formula, symmetry, case, theory, remark, result, experiment
Chevrel-phase Mo3Te4, -, "Ag incorporated on the Mo sublattice (Ag_Mo), 1-in-12 replacement", hybrid DFT (HSE06), -, substitution energy 1.52 eV, -
NaInSi2O6, #15, -, HSE12s, -, theoretical widest gap near the Fermi level 5.963 eV; theoretical gap between filled and empty levels 5.963 eV, -
WC-type TaN, -, "Nb incorporated on the Ta sublattice (Nb_Ta), doped with 12.5% niobium", DFT (r2SCAN), -, lattice constant a 2.942 Å; lattice constant c 2.888 Å; mean distance from the doped site to its 6 nearest neighbours 2.239 Å; change in volume per atom 0.052 %, -
Ga2AlP2Sb (010), #8, 6.0 Å slab, DFT-LDA, doubtful: it includes the strain energy of another functional's geometry, surface energy 0.91 J/m², -
ScIn3S6 (010), #11, 3.8 Å slab, DFT-LDA, -, ionization potential 6.43 eV, -
Ti4GaGeN2, #187, "Sn incorporated on the Ga sublattice (Sn_Ga), 1-in-4 replacement", rev-vdW-DF2, doubtful: it includes the strain energy of another functional's geometry, substitution energy 0.38 eV, -
RhPt2, I41/amd, "(001) surface, 17.4 Å film", DFT-LDA, doubtful: it includes the strain energy of another functional's geometry, surface energy 2.81 J/m², -
CsCl-type RhIn, -, -, DFT-LDA, -, density of states within about 0.4 eV of the Fermi level 0.523 states/eV per atom, -
ScAuCuGa (110), #216, 8.9 Å slab, hybrid DFT (HSE06), doubtful: it includes the strain energy of another functional's geometry, surface energy 1.21 J/m², -
CaZnIn, #62, "neutral In antisite on the Zn site (In_Zn), 24-atom simulation cell", optB88-vdW, -, density of states within about 0.4 eV of the Fermi level 0.416 states/eV per atom, -
wolframite InTaO4 (001), #13, 7.8 Å slab, TPSS, -, ionization potential 6.58 eV, -
VMo4GeSi2 (101), #140, 4.3 Å slab, HSEsol, -, work function 4.51 eV, -
Sc2InN3 (001), #63, 9.1 Å slab, r²SCAN+D3(BJ)-ATM, -, electron affinity 2.30 eV, -
LaAgCu, C2/m, "(100) surface, 8.1 Å film", r²SCAN+SOC, doubtful: it includes the strain energy of another functional's geometry, surface energy 1.17 J/m², -
ordered Ge0.2Si0.8, #88, "P incorporated on the Ge sublattice (P_Ge), 1-in-8 replacement", hybrid DFT (HSE06), -, substitution energy 0.50 eV, -
ordered Rb0.5K0.5CaSb, #99, "neutral Rb-on-K antisite defect, 24-atom host supercell, chemical potentials taken from the elemental phases", DFT-LDA, doubtful: it includes the strain energy of another functional's geometry, defect formation energy -0.10 eV, -
Ru2Co3Cu5, #187, "Fe incorporated on the Ru sublattice (Fe_Ru), doped with 25% iron", r²SCAN+rVV10, -, density of states within about 0.4 eV of the Fermi level 0.659 states/eV per atom; spin polarisation near the Fermi level -19.25 %; net spin moment of the cell 12.97 μB; largest spin moment on one atom 2.933 μB, -
PtAu5Cu6 (001), #71, 11.8 Å slab, hybrid DFT (HSE06), -, work function 4.63 eV, -
IrAl3 (001), #63, 12.7 Å slab, r²SCAN+rVV10, -, work function 4.41 eV, -
FeRhCu2 (100), #119, 3.7 Å slab, MACE-MPA-0 (machine-learned potential), -, surface energy 1.61 J/m², -
NaZr2AsTe2, #166, "neutral Na antisite on the Te site (Na_Te), 24-atom host supercell, chemical potentials taken from the elemental phases", DFT (r2SCAN), -, defect formation energy 3.13 eV, -
Sc2Rh6B, Fm-3m, "neutral B vacancy, 36-atom cell, from the pure elements", DFT (r2SCAN), -, defect formation energy 2.28 eV, -
stishovite (SiO2), P42/mnm, "(001) surface, 9.4 Å film", MVS, -, ionization potential 7.09 eV, SiO2 (amorphous): ionisation energy = 9.4 eV
1T-PtS2, P-3m1, "Ni substituting for Pt, 1 in 9", rev-vdW-DF2, -, theoretical widest gap near the Fermi level 0.378 eV; theoretical gap between filled and empty levels 0.378 eV, undoped PtS2 (P-3m1): band gap = 0.95 eV (layer-type structure)
CuPtF6, R-3, "V substituting for Pt, 1 in 4", DFT (r2SCAN), -, density of states within about 0.4 eV of the Fermi level 0.328 states/eV per atom; spin polarisation near the Fermi level -88.22 %; net spin moment of the cell 3 μB; largest spin moment on one atom 0.713 μB, -
CsCaSbBr6 (11-20), #149, 14.7 Å slab, DFT (PBEsol), -, surface energy 0.15 J/m², -
Cd2SSe, I212121, "Sb substituting for S (site 1 of 2), 1 in 8", DFT (r2SCAN), -, lattice constant a 6.002 Å; lattice constant b 5.989 Å; lattice constant c 24.56 Å; mean distance from the doped site to its 4 nearest neighbours 2.760 Å; change in volume per atom 1.979 %, -
ordered Na0.625Li0.375, #229, -, OFR2, -, density of states within about 0.4 eV of the Fermi level 0.475 states/eV per atom, -
CdMn2Br6, -, ultrathin sheet, DFT (r2SCAN), -, lattice constant a 6.785 Å; height between the outermost atoms 3.052 Å, -
Ti2ZnGa, #123, "neutral Ga antisite on the Zn site (Ga_Zn), 32-atom simulation cell", DFT (r2SCAN), -, density of states within about 0.4 eV of the Fermi level 0.774 states/eV per atom, -
TiMoSi (10-10), #189, 5.9 Å slab, HSE12s, doubtful: it includes the strain energy of another functional's geometry, surface energy 2.66 J/m², -
Nb2O2F3 (001), #15, 13.4 Å slab, r²SCAN+rVV10, -, density of states within about 0.2 eV of the Fermi level 0.313 states/eV per atom, -